Within r²SCAN, CaYRh2Zn (Imm2) (temperature: 600 K) (remark: metallic, and in good metals electrons carry most of the heat; the lattice part leaves out scattering by electrons, so may be too high) is found to have a lattice thermal conductivity (κl) along [100] of 1.9 W/(m·K), a b-axis lattice thermal conductivity of 1.5 W/(m·K) and a κL,c of 1.5 W/(m·K).

Ca3Se2S (P-3m1) (at 600 K) was studied in r2SCAN+rVV10, where its lattice thermal conductivity along the a axis within a single 100 nm grain equals 3.7 W/(m·K), its single-grain lattice thermal conductivity κl (b axis, 100 nm grain) equals 3.7 W/(m·K) and its κL along c in a single 100 nm grain equals 2.9 W/(m·K).

Within r²SCAN, W5Ge3 (I4/mcm) is found to have a V/N of 15.1 Å3/atom.

Within r²SCAN, Ta2Si (I4/mcm) is found to have a mean phonon frequency ⟨ω⟩ for Ta atoms of 137 cm⁻¹ and a mean phonon frequency ⟨ω⟩ for Si atoms of 387 cm⁻¹.

NaHF2 (Pnnm) was studied in r²SCAN, where its highest phonon frequency ω_max equals 1967 cm⁻¹, its maximum longitudinal phonon frequency at the Gamma point equals 1967 cm⁻¹, its first moment of the normalized phonon density of states equals 510 cm⁻¹, its Debye temperature θD from the average phonon frequency equals 978 K, its largest phonon band gap equals 543 cm⁻¹ and its vibrational zero-point energy equals 94.8 meV per atom.

InCrO3 (Pnma) was studied in r2SCAN+U, where its phonon free energy at 50 K equals 68 meV per atom, its phonon free energy at 100 K equals 67 meV per atom, its phonon free energy at 200 K equals 59 meV per atom, its phonon free energy at 298 K equals 44 meV per atom, its phonon free energy at 600 K equals -38 meV per atom and its phonon free energy at 1000 K equals -202 meV per atom.

BaRuIrO6 (P312) (temperature: 300 K) was studied in r²SCAN, where its frequency ω at which the normalized cumulative κL reaches 50% equals 61 cm⁻¹ and its frequency ω at which the normalized cumulative κL reaches 90% equals 242 cm⁻¹.

Within r²SCAN, SrPtO3 (Cmcm) (temperature: 300 K) is found to have a lattice contribution to the thermal conductivity of 29 W/(m·K), a lattice thermal conductivity κ_pure of isotopically pure material of 29 W/(m·K), a phonon thermal conductivity for a grain size of 100 nm of 17 W/(m·K), a thermal diffusivity due to phonons of 11 mm²/s, a CV/V of 2.59 MJ/(m³ K) and a heat-capacity-weighted anharmonic linewidth (% of frequency) of 0.64.

Bi2GeO5 (Cm) was studied in r²SCAN, where its optical dielectric constant equals 4.52, its ionic contribution to the dielectric constant equals 16.1, its index of refraction equals 2.13, its optical anisotropy Δn equals 0.287, its reflectivity below the band gap equals 0.130 and its electronic polarisability equals 16.8 Å³ per formula unit.

Ta8Rh (I4/mmm) was studied in PBEsol + SOC, where its ħΩ_p equals 5.1 eV, its root mean square electron velocity on the Fermi surface equals 0.47 ×10⁶ m/s, its Fermi-level density of states g(EF) summed over spin equals 0.78 per eV per atom, its electron–phonon coupling constant λ equals 0.46, its electron–phonon transport coupling constant λtr equals 0.46 and its median phonon energy weighted by α_tr²F(ω)/ω equals 15 meV.

Within r2SCAN+rVV10, TcH3C2O2Cl2 (P-1) is found to have a mean phonon frequency ⟨ω⟩ for Tc atoms of 228 cm⁻¹, a mean phonon frequency ⟨ω⟩ for H atoms of 1620 cm⁻¹, a mean phonon frequency ⟨ω⟩ for C atoms of 855 cm⁻¹, a mean phonon frequency ⟨ω⟩ for O atoms of 548 cm⁻¹ and a mean phonon frequency ⟨ω⟩ for Cl atoms of 183 cm⁻¹.

Within r²SCAN, C40 TiSi2 (temperature: 600 K) (remark: metallic, and in good metals electrons carry most of the heat; by r2SCAN, their part is 54 W/(m K) at 300 K; the lattice part leaves out scattering by electrons, so may be too high) is found to have a lattice thermal conductivity (κl) along [100] of 9.2 W/(m·K), a b-axis lattice thermal conductivity of 9.2 W/(m·K) and a κL,c of 11 W/(m·K).

Within r2SCAN+rVV10 and r2SCAN, In3AsSe3 (Cm) (remark: signs depend on the cell's orientation) is found to have a piezoelectric charge coefficient d31 of 2.2 pC/N, a piezoelectric charge coefficient d32 of -0.5 pC/N, a piezoelectric charge coefficient d33 of 0.5 pC/N and a piezoelectric charge coefficient d35 of -5.2 pC/N.

LiHgPO4 (P-42_1m) (temperature: 300 K) was studied in r2SCAN+rVV10, where its lattice contribution to the thermal conductivity equals 4.4 W/(m·K), its lattice thermal conductivity κ_pure of isotopically pure material equals 4.4 W/(m·K), its phonon thermal conductivity for a grain size of 100 nm equals 3.2 W/(m·K), its thermal diffusivity due to phonons equals 1.9 mm²/s, its CV/V equals 2.36 MJ/(m³ K) and its heat-capacity-weighted anharmonic linewidth (% of frequency) equals 2.4.

Within r²SCAN, ZnSiAsP (Cc) (temperature: 600 K) is found to have a cubic anharmonicity of the forces at classical thermal amplitudes as a percentage of the harmonic term of 22, a percent of heat-carrying phonon scattering due to four-phonon processes of 12 and a percentage contribution of tunneling to thermal conductivity of 1.

Within r²SCAN, SrVHTeO6 (P2_1/c) is found to have a root-mean-square displacement of oxygen atoms along a at 298 K of 0.124 Å, a √⟨u_b²⟩ of O at 298 K of 0.115 Å and an rms vibrational amplitude of oxygen in the c direction at 298 K of 0.127 Å.